First-principles data

compound, space group, system, theory, remark, result
an adlayer of atomic F on Al/Ru-terminated RuAl(110), -, 1.01 nm² cell, optB88-vdW//rev-vdW-DF2, not checked against measurements, "mean formation energy per adsorbate (1.0 per nm², against F2(g)) -3.66 eV; mean formation energy per adsorbate (3.9 per nm², against F2(g)) -3.70 eV; mean formation energy per adsorbate (5.9 per nm², against F2(g)) -3.72 eV; mean formation energy per adsorbate (7.9 per nm², against F2(g)) -3.68 eV; mean formation energy per adsorbate (9.9 per nm², against F2(g)) -3.66 eV"
"p(2×2)-O/Ir(111) (0.25 ML, fcc hollow)", -, "C atom (bonded to 3 H and C; C-C 1.52 Å; one of 2 alike) of intact adsorbed tBuNH2, θ = 0.98 nm⁻²", r²SCAN+rVV10, -, bond length C-H 1.09 Å; height above the adsorbate-free surface's top heavy atom 2.3 Å
"indium zinc oxide (amorphous, 1 In per 5 Zn)", -, "O atom (bonded to 2 In and 2 Zn; 3.81 Å from the defect) at an O vacancy holding one H (charge +1; as H on metal; the missing O was bonded to 1 In and 3 Zn; nearest metals Zn at 2.1 Å, Zn at 2.2 Å, Zn at 2.4 Å, In at 2.4 Å and Zn at 3.1 Å)", r²SCAN, "such values missed their lab check; a learned potential made the glass; the sign means little, as η is near 1", quadrupole coupling C_Q of ¹⁷O -2.21 MHz; field-gradient asymmetry η 0.93
wurtzite GaN with P on 4.17% of the anion sites, -, "stress-free, Ga48P2N46 cell, uniform polarization reversal through the layered hexagonal structure", r²SCAN+rVV10, this method missed its lab check; real films switch at far lower fields, intrinsic coercive field from the path's steepest slope (forward) 38.9 MV/cm; intrinsic coercive field from the path's steepest slope (backward) 38.8 MV/cm
a free-standing (100) film of 7 cation layers cut from rock salt (Fm-3m) MgO, -, "3×3 cell, bare, doped with 1 Ba for Mg per 79 Å² cell, dopants in the outermost cation layer", r²SCAN+rVV10, not checked against measurements, mean change on doping in the bond vectors of cation layer 1 (counted from the face near the dopants) 0.20 Å; mean change on doping in the bond vectors of cation layer 2 (counted from the face near the dopants) 0.05 Å; mean change on doping in the bond vectors of cation layer 3 (counted from the face near the dopants) 0.01 Å; mean change on doping in the bond vectors of cation layer 4 (counted from the face near the dopants) 0.00 Å; mean change on doping in the bond vectors of cation layer 5 (counted from the face near the dopants) 0.00 Å; mean change on doping in the bond vectors of cation layer 6 (counted from the face near the dopants) 0.00 Å
quartz (silica), P3₂21, "Zr_Si–Va_Si pair, spin magnetic moments of 1 and 0 μB in charge states +1 and 0, respectively", r²SCAN, "from an extrapolated curve; such barriers missed their lab check, and real ones can be far lower", classical capture barrier from the configuration-coordinate curves (hole capture at charge 0) 0.17 eV; Marcus capture barrier (hole capture at charge 0) 0.21 eV
monoclinic gallium oxide, -, "In_Ga–Mg_Ga pair, charge +1, spin 1, on the Ga site with 6 O at a mean 2.00 Å and the Ga site with 6 O at a mean 2.00 Å, about C1 symmetry, nucleus: Ga with 4 O at 1.81 to 1.91 Å, 3.65 Å from the atom with the most spin", PBEsol on HSE06 geometries, -, quadrupole coupling eQVzz/h of ⁶⁹Ga 24.3 MHz; net spin on the atom (in its Voronoi cell) -0.003 electrons
diffusion of the pair of substitutional Si and a vacancy on Ni sites along the Σ5 (210)[001] symmetric tilt grain boundary in CsCl-type NiAl, -, -, RPBE, "not checked against measurements; the defect's lowest form includes an antisite, and might come apart; a path might leave an antisite behind; a lower path may exist", "migration barrier (along [001]) 1.31 eV; migration barrier (along [1-20]) 2.34 eV; migration barrier in the easiest direction minus the bulk's -0.79 eV; migration barrier in the easiest direction minus the bulk's, plus the segregation energy -2.13 eV"
"indium zinc oxide (amorphous, 1 In per 3 Zn)", -, "O atom (bonded to 1 In and 3 Zn at 1.98 to 2.20 Å) (the higher in coupling of 2 such), pristine structure from quench run 7", HSE06 on r²SCAN geometries, such values missed their lab check; a learned potential made the glass, quadrupole coupling C_Q of ¹⁷O 3.69 MHz
wurtzite ZnO with Sc on 8.33% of the cation sites and compensating vacancies on 4.17% of the cation sites, -, "stress-free, one quasi-random Zn42Sc4O48 cell", r²SCAN+rVV10, -, mean Born effective charge of Zn (perpendicular to c) 2.07 e; mean Born effective charge of Zn (along c) 2.10 e; mean Born effective charge of Sc (perpendicular to c) 3.22 e; mean Born effective charge of Sc (along c) 3.55 e; mean Born effective charge of O (perpendicular to c) -2.08 e; mean Born effective charge of O (along c) -2.14 e
aluminum arsenide (AlAs), -, "Cu_Al defect, most stable configuration of each charge state", DD-r²SCAN, not checked against measurements, "relaxation volume (charge -1, Fermi level at the valence band top) -3.1 Å³; relaxation volume (charge -1, Fermi level at the conduction band bottom) -0.2 Å³; slope of the formation energy with tensile biaxial strain in the (001) plane (charge -1, Fermi level at the valence band top, minimum over orientations) -46 meV/%; slope of the formation energy with tensile biaxial strain in the (001) plane (charge -1, Fermi level at the valence band top, maximum over orientations) 46 meV/%; slope of the formation energy with tensile strain under uniaxial stress along [110] (charge -1, Fermi level at the valence band top, minimum over orientations) -23 meV/%; slope of the formation energy with tensile strain under uniaxial stress along [110] (charge -1, Fermi level at the valence band top, maximum over orientations) 23 meV/%"
amorphous oxide with a metal composition of In:Ga:Zn = 1:4:1, -, "In atom (bonded to 6 O; 3.97 Å from the defect) at interstitial H (charge -1; as a hydroxyl; nearest metals Ga at 2.4 Å, In at 2.7 Å, Ga at 3.0 Å, Ga at 3.3 Å and Ga at 3.4 Å)", HSE06 on r²SCAN geometries, "such values missed their lab check, which had only other elements; a learned potential made the glass; metals trap two of the electrons, and in HSE06 such forms are almost never as stable as charge +1; includes a lasting rearrangement of the glass", quadrupole coupling C_Q of ¹¹⁵In -151 MHz